Calculated properties

the gas-phase reaction W(NMe2)6 + H2O → W(NMe2)5(OH) + HNMe2 by PBE0-D3(BJ) (remark: not checked against measurements) -> ΔH_298K for the reaction -20.2 kJ mol⁻¹, reaction entropy at 298 K and 1 bar 62 J/(mol K)
gaseous SiCl2(OH)2, name: dichlorodihydroxysilane by ωB97M-V without VV10//ωB97X-D3(BJ) (remark: not checked against measurements) -> electronic contribution to the mean static polarizability 8.68 Å³
Cu2O(100) with 5.6 bridging OH/nm² (model of native copper oxide), reaction HfCp(NMe2)3 → Hf(C5H5)(NMe2)2* + NMe2* (with further changes of bonds; HfCp(NMe2)3 = (cyclopentadienyl)tris(dimethylamido)hafnium), A = 1.43 nm² per cell by HSE06-D3(BJ)//r²SCAN+rVV10 (remark: not checked against measurements; other bonds change too) -> ΔE, separated reactants → adsorbed products -2.09 eV
Al8 Mo3 in C2/m, Mo-rich by 0.2 at.%, β = 101° by PBEsol + dilute-defect thermodynamics (remark: the same calculation in r2SCAN missed its lab check on diffusion in compounds; a lower path may exist) -> sum of effective vacancy formation and migration energies for Mo vacancy diffusion along b at 300 °C 6.53 eV, apparent b-axis diffusion activation energy at 300 °C, Al antisite–vacancy complex mechanism, formation plus migration 10.07 eV, apparent b-axis diffusion activation energy at 300 °C, Mo antisite–vacancy complex mechanism, formation plus migration 2.26 eV, effective E_a of diffusion by the divacancy mechanism at 300 °C, b direction, sum of formation and migration energies 6.88 eV, apparent activation energy for b-axis diffusion at 300 °C, Mo interstitial mechanism, formation plus migration 4.87 eV